Calculated properties

NaMgHgSb (space group F$\bar{4}$3m); PBEsol+D3 (remark: doubtful: the gap is so narrow that the bands may be inverted); directionally averaged hole effective mass (harmonic mean) 0.102 m_0